Computed values

r2SCAN + SOC gives holes in SrCa(O2)2 (C2/m) a thermoelectric power (TEP) at 900 K with doping of 1e+18 per cubic centimetre of 836 μV K⁻¹, a thermoelectric power (TEP) at 900 K with doping of 1e+19 per cubic centimetre of 638 μV K⁻¹, a thermoelectric power (TEP) at 900 K with doping of 1e+20 per cubic centimetre of 439 μV K⁻¹ and a thermoelectric power (TEP) at 900 K with doping of 1e+21 per cubic centimetre of 242 μV K⁻¹.
r2SCAN + SOC gives conduction-band electrons in tin(IV) selenite (P2₁/c) a thermoelectric power (TEP) at 900 K with doping of 1e+18 per cubic centimetre of -698 μV K⁻¹, a thermoelectric power (TEP) at 900 K with doping of 1e+19 per cubic centimetre of -500 μV K⁻¹, a thermoelectric power (TEP) at 900 K with doping of 1e+20 per cubic centimetre of -303 μV K⁻¹ and a thermoelectric power (TEP) at 900 K with doping of 1e+21 per cubic centimetre of -117 μV K⁻¹.
r2SCAN + SOC predicts that p-type carriers in MgZnSi₂As₄ (I-4) has a thermoelectric power (TEP) at 900 K with doping of 1e+18 per cubic centimetre of 669 μV K⁻¹, a thermoelectric power (TEP) at 900 K with doping of 1e+19 per cubic centimetre of 472 μV K⁻¹, a thermoelectric power (TEP) at 900 K with doping of 1e+20 per cubic centimetre of 286 μV K⁻¹ and a thermoelectric power (TEP) at 900 K with doping of 1e+21 per cubic centimetre of 136 μV K⁻¹.
r2SCAN + SOC gives conduction-band electrons in In₇Te₁₀ (R32) (remark: The undoped crystal's own electrons and holes change the coefficient by 10 μV/K or more up to 10¹⁸ per cm³ at 900 K, and the second set's often at heavier doping and lower temperature too. Those values hang on the gap, and on giving electrons and holes the same relaxation time. r2SCAN usually makes a gap too narrow. In the DFT code and without spin-orbit coupling, HSE06 gives these bands a gap of 1.72 eV) a thermoelectric power (TEP) at 900 K with doping of 1e+18 per cubic centimetre of -681 μV K⁻¹, a thermoelectric power (TEP) at 900 K with doping of 1e+19 per cubic centimetre of -509 μV K⁻¹, a thermoelectric power (TEP) at 900 K with doping of 1e+20 per cubic centimetre of -311 μV K⁻¹ and a thermoelectric power (TEP) at 900 K with doping of 1e+21 per cubic centimetre of -111 μV K⁻¹.
HSE06 + SOC predicts that p-type carriers in Cu₂SnTe₃ (Imm2) has a thermoelectric power (TEP) at 900 K with doping of 1e+18 per cubic centimetre of -27 μV K⁻¹, a thermoelectric power (TEP) at 900 K with doping of 1e+19 per cubic centimetre of -11 μV K⁻¹, a thermoelectric power (TEP) at 900 K with doping of 1e+20 per cubic centimetre of 106 μV K⁻¹ and a thermoelectric power (TEP) at 900 K with doping of 1e+21 per cubic centimetre of 79 μV K⁻¹.
r2SCAN + SOC predicts that conduction-band electrons in LiTlHPO₃ (C2) has a thermoelectric power (TEP) at 900 K with doping of 1e+18 per cubic centimetre of -781 μV K⁻¹, a thermoelectric power (TEP) at 900 K with doping of 1e+19 per cubic centimetre of -583 μV K⁻¹, a thermoelectric power (TEP) at 900 K with doping of 1e+20 per cubic centimetre of -384 μV K⁻¹ and a thermoelectric power (TEP) at 900 K with doping of 1e+21 per cubic centimetre of -184 μV K⁻¹.
HSE06 + SOC gives conduction-band electrons in YAg₃S₃ (R-3) a thermoelectric power (TEP) at 900 K with doping of 1e+18 per cubic centimetre of -601 μV K⁻¹, a thermoelectric power (TEP) at 900 K with doping of 1e+19 per cubic centimetre of -406 μV K⁻¹, a thermoelectric power (TEP) at 900 K with doping of 1e+20 per cubic centimetre of -236 μV K⁻¹ and a thermoelectric power (TEP) at 900 K with doping of 1e+21 per cubic centimetre of -122 μV K⁻¹.
r2SCAN + SOC gives conduction-band electrons in AgGaAl₄S₈ (P-42m) a thermoelectric power (TEP) at 900 K with doping of 1e+18 per cubic centimetre of -682 μV K⁻¹, a thermoelectric power (TEP) at 900 K with doping of 1e+19 per cubic centimetre of -485 μV K⁻¹, a thermoelectric power (TEP) at 900 K with doping of 1e+20 per cubic centimetre of -299 μV K⁻¹ and a thermoelectric power (TEP) at 900 K with doping of 1e+21 per cubic centimetre of -149 μV K⁻¹.
r2SCAN + SOC gives p-type carriers in rhombohedral perovskite caesium germanium bromide a thermoelectric power (TEP) at 900 K with doping of 1e+18 per cubic centimetre of 398 μV K⁻¹, a thermoelectric power (TEP) at 900 K with doping of 1e+19 per cubic centimetre of 212 μV K⁻¹ and a thermoelectric power (TEP) at 900 K with doping of 1e+20 per cubic centimetre of 86 μV K⁻¹.
HSE06 + SOC predicts that p-type carriers in Cd₃BeTe₄ (I-42m) has a thermoelectric power (TEP) at 900 K with doping of 1e+18 per cubic centimetre of 621 μV K⁻¹, a thermoelectric power (TEP) at 900 K with doping of 1e+19 per cubic centimetre of 424 μV K⁻¹, a thermoelectric power (TEP) at 900 K with doping of 1e+20 per cubic centimetre of 234 μV K⁻¹ and a thermoelectric power (TEP) at 900 K with doping of 1e+21 per cubic centimetre of 88 μV K⁻¹.
r2SCAN + SOC gives conduction-band electrons in Ga₄As₃P (P-43m) a thermoelectric power (TEP) at 900 K with doping of 1e+18 per cubic centimetre of -528 μV K⁻¹, a thermoelectric power (TEP) at 900 K with doping of 1e+19 per cubic centimetre of -354 μV K⁻¹ and a thermoelectric power (TEP) at 900 K with doping of 1e+20 per cubic centimetre of -224 μV K⁻¹.
r2SCAN + SOC gives conduction-band electrons in YPO₄·2H₂O (C2/c) a thermoelectric power (TEP) at 900 K with doping of 1e+18 per cubic centimetre of -612 μV K⁻¹, a thermoelectric power (TEP) at 900 K with doping of 1e+19 per cubic centimetre of -414 μV K⁻¹, a thermoelectric power (TEP) at 900 K with doping of 1e+20 per cubic centimetre of -229 μV K⁻¹ and a thermoelectric power (TEP) at 900 K with doping of 1e+21 per cubic centimetre of -99 μV K⁻¹.
r2SCAN + SOC predicts that p-type carriers in GaAlO₃ (Pna2₁) (remark: The holes are so heavy that they may hop rather than move in bands, which the calculation assumes) has a thermoelectric power (TEP) at 900 K with doping of 1e+18 per cubic centimetre of 867 μV K⁻¹, a thermoelectric power (TEP) at 900 K with doping of 1e+19 per cubic centimetre of 669 μV K⁻¹, a thermoelectric power (TEP) at 900 K with doping of 1e+20 per cubic centimetre of 470 μV K⁻¹ and a thermoelectric power (TEP) at 900 K with doping of 1e+21 per cubic centimetre of 272 μV K⁻¹.
r2SCAN + SOC gives conduction-band electrons in La₂SiO₄Se (Pbcm) (remark: The electrons are so heavy that they may hop rather than move in bands, which the calculation assumes) a thermoelectric power (TEP) at 900 K with doping of 1e+18 per cubic centimetre of -851 μV K⁻¹, a thermoelectric power (TEP) at 900 K with doping of 1e+19 per cubic centimetre of -653 μV K⁻¹, a thermoelectric power (TEP) at 900 K with doping of 1e+20 per cubic centimetre of -455 μV K⁻¹ and a thermoelectric power (TEP) at 900 K with doping of 1e+21 per cubic centimetre of -258 μV K⁻¹.
HSE06 + SOC gives holes in Cs2S3 (Cmc21) (remark: The holes are so heavy that they may hop rather than move in bands, which the calculation assumes) a thermoelectric power (TEP) at 900 K with doping of 1e+18 per cubic centimetre of 787 μV K⁻¹, a thermoelectric power (TEP) at 900 K with doping of 1e+19 per cubic centimetre of 589 μV K⁻¹, a thermoelectric power (TEP) at 900 K with doping of 1e+20 per cubic centimetre of 390 μV K⁻¹ and a thermoelectric power (TEP) at 900 K with doping of 1e+21 per cubic centimetre of 188 μV K⁻¹.
HSE06 + SOC gives p-type carriers in GeAsS (Pnna) a thermoelectric power (TEP) at 900 K with doping of 1e+18 per cubic centimetre of 766 μV K⁻¹, a thermoelectric power (TEP) at 900 K with doping of 1e+19 per cubic centimetre of 568 μV K⁻¹, a thermoelectric power (TEP) at 900 K with doping of 1e+20 per cubic centimetre of 370 μV K⁻¹ and a thermoelectric power (TEP) at 900 K with doping of 1e+21 per cubic centimetre of 178 μV K⁻¹.